DFT results

an N vacancy near the interface of SiO2 on GaN(1-100), 0.5 Å into the GaN from interface 1, at a site bonded to 3 Ga + 1 Si by DFT (r2SCAN) (remark: one site in one model; a metastable level in HSE06; the defect moves or rebonds away from this site; includes a wider rearrangement of the stack; the same calculation in HSE06 missed its lab check) -> ε(+3/+2) − E_VBM, GaN 1.38 eV
an O vacancy with 2 N in place of 2 O beside it near the interface of Al2O3 on GaN(0001), 0.8 Å into the amorphous Al2O3 from interface 1, the Ga face, (0001), of GaN against Al2O3 by hybrid DFT (HSE06) (remark: one site in one model; one charge is only metastable; the glass itself may hold the carrier; the defect moves or rebonds away from this site; includes a wider rearrangement of the stack; its depth differs with its charge; this method missed its lab check) -> ε(0/-2) − E_VBM, GaN 3.99 eV
dangling bond on a Ga atom bonded to three N, with H added, near the interface of Si3N4 on the polar orientations of GaN, 0.6 Å deep in GaN, interface 1, Ga-face (0001) GaN/Si3N4 by HISS (remark: one site in one model; a metastable level in HSE06; a lower structure may be missing; the passivant doesn't stay bonded at the defect; a form with H as a separate proton is probably lower; the defect moves or rebonds away from this site; the same calculation in HSE06 missed its lab check) -> ε(-1/-2) − E_VBM, GaN 1.52 eV
vacant N site near the boundary between Al2SiO5 and GaN(0001), 6.2 Å into GaN from interface 2, N-polarity (000-1) face of GaN touching Al2SiO5, 4 bonds to Ga by TASK (remark: one site in one model; one charge is only metastable; the same calculation in HSE06 missed its lab check) -> ε(+3/+1) − E_VBM, GaN -0.11 eV, ε(+2/+1) − E_VBM, GaN -0.22 eV
Al vacancy in the interfacial region of pseudomorphic Al0.25Ga0.75N on GaN(0001), Ga-polar (0001) GaN/Al0.25Ga0.75N interface 1, 1.6 Å into the Al0.25Ga0.75N, site with 4 N bonds by TASK (remark: one site in one model; a metastable level in HSE06; the defect moves or rebonds away from this site; the same calculation in HSE06 missed its lab check) -> ε(+3/+2) − E_VBM, GaN 0.67 eV
Ga vacancy (V_Ga) near the heterojunction of pseudomorphic Al0.5Ga0.5N with GaN(0001), Ga-polar (0001) GaN/Al0.5Ga0.5N interface 1, 4.1 Å into the Al0.5Ga0.5N, site with 4 N bonds by DFT (r2SCAN) (remark: one site in one model; one charge is only metastable; the defect moves or rebonds away from this site; the same calculation in HSE06 missed its lab check) -> ε(+3/0) − E_VBM, GaN -0.08 eV